Computed values

| Compound | Space group | System | Method | Remark | Result |
|---|---|---|---|---|---|
| CH2CCCHCHCHCO_ads on rhodium (211) | - | - | r2SCAN+rVV10//rev-vdW-DF2 | the same calculation in rev-vdW-DF2 missed its lab check; the slab's lower magnetic state isn't used | E_form (ref. CH4(g), H2O(g), H2(g)) 7.13 eV |
| (110) surface of NiF2 | - | reaction Ni* + F* + HCl(g) → NiCl* + HF(g) at a top Ni atom (originally bonded to 5 F), surface unit cell of 1.20 nm² | HSE06-D3(BJ)//r2SCAN+rVV10 | not checked against measurements; a state may be metastable | energy of reaction for ligand uptake 0.01 eV |
| non-crystalline HfO2 with 6.7 surface OH groups per square nanometer | - | tetrakis(ethylmethylamido)hafnium adsorbed on a full inhibitor layer of butylphosphonic acid (bound by BuPO3H2 + OH* → PC4H10O3* + H2O; 3.3 per nm²), less one molecule per cell,, 1.19 nm² surface unit cell | optB88-vdW//r2SCAN+rVV10 | not checked against measurements; one patch of a glass that a learned potential made | energy of molecular adsorption, with negative values meaning bound -1.71 eV |
| the gas-phase reaction Ti(N(CH3)2)3Cp → Ti(CH3NCH2)(N(CH3)2)Cp + HN(CH3)2 | - | - | transition-state theory on CCSD(T)//PBE0-D3(BJ) with Lindemann falloff | the same calculation in ωB97M-V missed its lab check on main-group rates; the saddle lies below the separated products | base-10 logarithm of the reaction rate constant in s⁻¹ at 300 °C in N2 at 100 Pa 1.0 |
| hydroxylated α-cristobalite SiO2(101) (single silanols, 4.9 OH/nm²) | - | Zr atom (bonded to 4 I, and to O of the surface) of intact adsorbed ZrI4, areal coverage of 0.61 per square nanometer | r2SCAN ΔSCF on r2SCAN+rVV10 geometries | not checked against measurements; less sure for a transition metal in a compound | Zr 3d5/2 binding energy shift relative to Zr bonded to 4 I in gas-phase ZrI4 -0.64 eV; initial-state Zr 3d5/2 chemical shift referenced to Zr bonded to 4 I atoms in the free ZrI4 molecule -0.07 eV; core-hole screening part of the Zr 3d5/2 CLS relative to Zr coordinated to 4 I in an isolated ZrI4 molecule -0.57 eV |
| bare W(110) slab | - | Mo(C6H6)2 adsorbed, 1.13 nm² surface unit cell | transition-state theory on rev-vdW-DF2//r2SCAN+rVV10 | this method missed its lab check on desorption; a structure isn't fully relaxed; crowded by its periodic images; the adsorbed molecule has a nearly broken bond | activation energy of non-dissociative desorption at 250 °C (Arrhenius) 4.70 eV; log10(k_des/s⁻¹) for molecular desorption at 150 °C -36.8; log10(k_des/s⁻¹) for molecular desorption at 250 °C -26.0; log10(k_des/s⁻¹) for molecular desorption at 350 °C -18.8; log10(k_des/s⁻¹) for molecular desorption at 450 °C -13.6 |
| SiHCH3(ads) on NiSi2(111) with Si termination | - | - | rev-vdW-DF2 | - | net QTAIM charge on the adsorbate 0.24 e; ΔΦ (after minus before adsorption) at one adsorbate per 1.15 nm² -0.32 eV; top harmonic vibrational frequency of the adsorbed species 3029 cm-1 |
| gaseous MoCl5(SMe2) | - | name: pentachloro(dimethyl sulfide)molybdenum | ωB97M-V//ωB97X-D3(BJ) | not checked against measurements; far from the other functionals | VIE 8.98 eV; VEA 3.81 eV; adiabatic electron affinity 4.13 eV; anion VDE 4.28 eV |
| diamond cubic Si | Fd-3m | Tc on Si's site, charge 0, spin 1/2, about D2d symmetry, nucleus: Si with 3 Si at 2.36 Å and 1 Tc at 2.37 Å, 2.37 Å from the atom with the most spin, mean of 4 alike | HSE06 | - | atomic spin population (Voronoi partitioning) -0.015 electrons; s-orbital spin population in the atom's PAW sphere -0.005 electrons; p-projected spin magnetization within the atom's PAW sphere -0.017 electrons; N_d↑ − N_d↓ in the atom's PAW sphere 0.005 electrons |
| Co(0001) (clean surface) | - | C atom (in C7H10Pt; bonded to H and 2 C, and to 2 Co of the surface) of reacted Pt(MeCp)Me3 (split into C7H10Pt (on Co) and 2 × CH3 (on Co)), areal coverage of 1.19 per square nanometer | r2SCAN on r2SCAN+rVV10 geometries | other products may be lower | Bader atomic charge q(C) in the electronic ground state -0.29 e; Bader charge on C in the core-hole state, including the charge of the hole -1.18 e; increase in the adsorbate's Bader electron population with the core hole (an overestimate of the charge transfer) 0.87 |
| Sr/Hf co-substituted wurtzite AlN with cation-site fractions of 25% Sr and 25% Hf | - | fully relaxed, single Al24Sr12Hf12N48 SQS | PBEsol | the same calculation in r2SCAN+rVV10 missed its lab check | square of the thickness-mode electromechanical coupling factor k_t 12.9 % |
| the gas-phase dissociation BMe2(NHtBu) → BMe(NHtBu) + CH3 | - | - | B2GP-PLYP-D3(BJ)//ωB97X-D3(BJ) | not checked against measurements | BDE at 0 K 4.20 eV |
| gaseous Mo(O)EtCl | - | name: chloro(ethyl)oxomolybdenum | CCSD(T)//ωB97X-D3(BJ) | not checked against measurements; a ground state's spin is unsure | VIE 7.67 eV; adiabatic ionization potential 7.55 eV; VEA 0.50 eV; AEA with rearrangement upon electron attachment 2.41 eV |
| decomposition of surface-bound SiHI3 to surface-bound SiHI2 and iodine adatom on Cu(111) | - | - | harmonic transition-state theory on optB88-vdW//rev-vdW-DF2 | the same calculation in rev-vdW-DF2 missed its lab check on barriers; it probably has a faster way to split; a reactant or product has no intact minimum | 200 °C forward rate constant, log10(k/s⁻¹) 12.6; 300 °C forward rate constant, log10(k/s⁻¹) 12.7; 400 °C forward rate constant, log10(k/s⁻¹) 12.7; log10 of the reactive sticking coefficient at 300 °C 0.0 |
| a-In–Ga–Zn–O with cation ratio In:Ga:Zn = 4:2:3 | - | Ga atom (neighbours O at 1.80, 1.83, 1.85 and 1.86 Å; nearest metal Ga at 2.97 Å), melt-quench model no. 5, without defects | HSE06 ΔSCF on r2SCAN geometries | not checked against measurements; a learned potential made the glass | Ga 2p binding energy relative to the average for gallium in the defect-free film -0.61 eV |
| gaseous RuH(PF3)3 | - | name: hydridotris(trifluorophosphine)ruthenium | ωB97X-D3(BJ) | - | Ru partial atomic charge (Hirshfeld) 0.09 e; H partial atomic charge (Hirshfeld) -0.10 e; least positive Hirshfeld charge on one trifluorophosphine ligand -0.01 e; most positive Hirshfeld charge on one trifluorophosphine ligand 0.01 e; Hirshfeld ρ_s(Ru) 0.70; Hirshfeld ρ_s(H) 0.00 |
| tetragonal Hf0.75Zr0.25O2 (P42/nmc) whose O sites are 4.69% vacant, uncompensated | - | fully relaxed, single Hf24Zr8O61 SQS | LDA | the same calculation in r2SCAN+rVV10 missed its lab check; functionals disagree widely | mean static dielectric constant at fixed strain 55.3; smallest principal component of the clamped static dielectric tensor 19.2; intermediate principal static dielectric constant at constant strain 68.7; largest principal static dielectric constant at fixed strain 78.0 |
| C interstitial near the SiO2/4H-SiC(11-20) interface | - | 0.8 Å into the amorphous SiO2 from interface 1, bonded to 1 C + 1 O at charge +2, bonded to 1 C + 1 O + 1 Si at charge 0 | HSE06 | one site in one model | M_tot (spin) for charge state 0 0.00 Bohr magnetons; nearest-neighbor distance of the C atom, to O, charge state 0 1.204 angstrom; partial charge of the carbon atom from intrinsic atomic orbitals, charge state 0 0.10 e |
| perovskite-type SrTiO3 in which magnesium replaces 1 of the titanium atoms and lanthanum replaces 2 of the strontium atoms in 8 formula units | - | zero-stress geometry in P1, lowest-energy atomic arrangement found, axes chosen so that a_pc ≤ b_pc ≤ c_pc | PBEsol | not checked against measurements; functionals disagree on how polar it is; omits the quantum motion that keeps real SrTiO3 non-polar; includes local shifts around the defects | mean Ti polar displacement along the a axis 0.040 angstrom; mean polar off-centring of titanium along the b axis 0.034 angstrom; average polar displacement of Ti along c 0.050 angstrom |
| wurtzite AlN | P63mc | Ni on Al's site | r2SCAN | - | no. of unpaired e⁻ (charge +2) 1; no. of unpaired e⁻ (charge +1) 2; no. of unpaired e⁻ (charge 0) 3; no. of unpaired e⁻ (charge -1) 2; no. of unpaired e⁻ (charge -2) 1; Ni site-projected magnetic moment inside the PAW augmentation sphere, defect charge +2 0.70 Bohr magnetons |
| beta-Si3N4 | - | Au atom occupying a Si lattice site (Au_Si), charge -2, spin 1/2, about C1 symmetry, nucleus: N with 3 Si at 1.72 to 1.75 Å, 4.65 Å from the atom with the most spin | r2SCAN on HSE06 geometries | - | ¹⁴N quadrupole coupling constant e²qQ/h -2.19 MHz; atomic spin population (Voronoi partitioning) 0.024 electrons |
| cubic SrTiO3 | - | Si atom occupying a Sr lattice site (Si_Sr) | HSE06 | the perfect host is probably unstable at 0 K; a further charge may be stable | most positive stable charge state 2 e; lowest stable net charge 0.00 e |
| one Pt atom on free-standing graphene with a divacancy whose 4 rim atoms are alternately substituted by N and O | - | - | RPBE on r2SCAN+rVV10 geometries | not checked against measurements; a trap on the path costs more to leave; leaving the opening costs more; this method shows no barrier at that structure | trans-sheet penetration energy barrier measured from the as-landed position -0.11 eV |
| transition state in the aqueous cleavage of the Si-Si bond of SiH2(SiH3)-SiH3 (a cluster model of silicon) by HF | - | 3 further explicit waters, etchant at 1 mol/L, direct path with no adduct; at this point: Si-F forms, Si-Si breaks and 3 H transfers | ωB97M-V/SMD//B3LYP-D4 | - | Wiberg bond index of the Si–Si bond to the leaving group 0.14; IAO partial charge of the central Si 0.85 e; charge of the departing Si atom in the intrinsic atomic orbital basis -0.09 e; Si-F WBO (bond being formed) 0.56 |
| amorphous InGaZnO4 | - | In atom (bonded to 6 O; 3.89 Å from the defect) at interstitial H (charge -1; as a hydroxyl; nearest metals In at 2.5 Å, In at 2.5 Å, In at 2.6 Å, Zn at 2.9 Å and Ga at 3.1 Å) | LAK on r2SCAN geometries | such values missed their lab check, which had only other elements; a learned potential made the glass; metals trap two of the electrons, and in HSE06 such forms are almost never as stable as charge +1; includes a lasting rearrangement of the glass | indium-115 quadrupolar coupling C_Q -151 MHz |
| Li_i in amorphous Si2N2O | - | charge state q = +1, arithmetic mean over cells | DD-PBE0 on r2SCAN geometries | not checked against measurements; a learned potential made the glass; may be too low, as a lower state was found; the guest binds to a flaw of the glass in some cells | effective migration barrier over 10 Å, measured from the lowest site 1.33 eV |
| phosphorus-substituted Al0.67Sc0.33N in the wurtzite structure at an anion-site concentration of 8.33% | - | fully relaxed, single Al32Sc16P4N44 SQS | r2SCAN+rVV10 | - | density 3.312 g cm⁻³; effective polar phonon frequency (⊥ c) 571 cm-1; effective IR-active phonon frequency for E ∥ c 471 cm-1 |
| ZrO2:Be (Pca2₁, 6.25% cation-site substitution, 3.12% of O sites vacant for charge balance) | - | σ = 0, Zr30Be2O62 SQS (one configuration), lowest path found for P reversal of 32 f.u., no constraint on the path | r2SCAN+rVV10 | not checked against measurements | energy barrier for polarization reversal 52.4 meV per formula unit |
| ZrO2:Ca (Pca2₁, 3.12% cation-site substitution, 1.56% of O sites vacant for charge balance) | - | ε = -1% (biaxial), (001) film, Zr31CaO63 SQS supercell, uniform P reversal along the tetragonal-mediated path | r2SCAN+rVV10 | not checked against measurements | energy barrier for polarization reversal 33.8 meV per formula unit; energy of the polarization-reversed state with respect to the starting state, for a fixed dopant arrangement 16.2 meV per formula unit; half the switched polarization along c 51.6 μC/cm2 |
| two-atom system of uncharged Rb and Cd in free space | - | lowest electronic state found, head-on collision, vs. center-of-mass energy | scalar-relativistic CCSD(T) | not checked against measurements | minimum approach distance at an energy of 1 eV 2.720 angstrom; minimum approach distance at an energy of 3 eV 2.307 angstrom; minimum approach distance at an energy of 10 eV 1.853 angstrom; minimum approach distance at an energy of 30 eV 1.505 angstrom; minimum approach distance at an energy of 100 eV 1.177 angstrom; minimum approach distance at an energy of 300 eV 0.924 angstrom |
| gas-phase dissociative electron attachment e⁻ + InCl2(OMe) → InCl(OMe)⁻ + Cl | - | - | ωB97M-V//ωB97X-D3(BJ) | not checked against measurements | E_th (thermochemical, 0 K) 0.75 eV |
| hydroxylated m-ZrO2(-111), bridging OH coverage 4.5 nm⁻² | - | reaction O-H* + HfCpCl3 → O-Hf(C5H5)Cl2* + HCl (HfCpCl3 = trichloro(cyclopentadienyl)hafnium), 1.33 nm² surface unit cell | optB88-vdW//r2SCAN+rVV10 | not checked against measurements | energy of the separated products relative to the separated reactants -1.57 eV |